DFT results

With DFT (r2SCAN), we obtain for the P_As defect (3-fold site) in As3AuCa2Zn2 (P63/mmc) (1 in 18) a cell parameter a of 4.276 Å, a lattice parameter c of 21.86 Å, a doped-site bond distance d_avg, averaged over the 3 nearest neighbours of 2.381 Å and a relative variation of the volume per atom of -0.662 %.

Calculations on Pb4S5Sn (C2/m) with rVV10 yield a cell parameter a of 7.350 Å, a b-axis lattice constant of 4.244 Å and a lattice parameter c of 17.51 Å.